DFT-HSE06 gives AgMg4Zn in Cmmm, no. 65 (remark: doubtful: the cell and its end members may not have kept one structure) an enthalpy of mixing ΔH_mix from the P-62m end members AgZn5 and AgMg5 of -23.43 meV atom⁻¹.
optB88-vdW predicts that STe2 in Fmmm has a G_VRH of 17.73 GPa, a VRH-averaged elastic modulus E of 47.30 GPa, a highest Gamma-point phonon wavenumber of the calculated cell of 196.2 cm-1 and a polycrystalline Poisson's ratio ν (Hill average) of 0.334.
r2SCAN+D3(BJ) predicts that MgAcSnBr in R-3m, no. 166 has an E_form of -1.3 eV per atom.
DFT-PBEsol predicts that NbMo3C2N2 in P-3m1, no. 164 has a frequency of the lowest Γ-point optical mode (negative values denote imaginary frequencies) of 139.5 cm-1.
SCAN gives AgAu2TeSe3Br in Cm (remark: doubtful: it includes the strain energy of another functional's geometry) an enthalpy of mixing ΔH_mix from the R3m end members Ag3TeSe3Br and Au3TeSe3Br of -9.201 meV atom⁻¹.
DFT (LDA) predicts that NbVO5 in P21/m, no. 11 (remark: doubtful: it includes the strain energy of another functional's geometry) has an enthalpy of mixing ΔH_mix from the P21/m end members V2O5 and Nb2O5 of 38.68 meV atom⁻¹.
DFT-PBEsol gives HfScNi4Si4 in Cmmm, no. 65 a bulk modulus K of 174 GPa.
MACE-MPA-0 (machine-learned potential) predicts that Sc2MnCo2Sn in P-3m1 has a c44 of 45.35 GPa, a polycrystalline Poisson's ratio ν (Hill average) of 0.248, a longitudinal acoustic velocity (polycrystalline average) of 4.954 km s⁻¹, a polycrystalline transverse sound velocity of 2.869 km s⁻¹ and an elastic Debye temperature θ_D of 379.5 K.
HSE06+D3(BJ) predicts that CuZnCl3 in Cmc21, no. 36 has a frequency of the lowest Γ-point optical mode (negative values denote imaginary frequencies) of -46.36 cm-1.
revTPSS predicts that Rb3AgMg4Sb4 in I4mm, no. 107 (remark: doubtful: it includes the strain energy of another functional's geometry) has an enthalpy of mixing ΔH_mix from the P4/nmm end members RbMgSb and AgMgSb of 37.29 meV atom⁻¹.
DFT (LDA) gives GeSe in R-3m, no. 166 ([1-100], [11-20] shear strain component = +1.2%) a frequency of the lowest Γ-point optical mode (negative values denote imaginary frequencies) of 69.89 cm-1.
DFT-r2SCAN gives LiTiNO in Pmmn, no. 59 (remark: doubtful) a CBM effective mass of 0.91 m_0.